Calculated properties

PdAlO$_{2}$ in R-3m by HSE06 -> lowest zone-center optical phonon frequency (negative if imaginary) 184.8 cm-1
LaHg$_{3}$Al in I4mm, under biaxial strain of +1% in the (001) plane by r2SCAN+SOC -> mean density of states in a window of roughly ±0.2 eV centred on E$_{F}$ 0.407 states/eV per atom, strain-induced change in total energy 1.420 meV atom⁻¹, average in-plane normal stress (+ tensile, − compressive) 0.926 GPa
LiHSe in Cc, +0.8% uniaxial strain along [001] by r2SCAN -> strain-induced change in total energy 0.092 meV atom⁻¹, uniaxial stress (tension positive) 0.209 GPa
Be2ZnSe3 in Cc, +3.6% biaxial strain in the (001) plane by r2SCAN -> calculated band gap 2.94 eV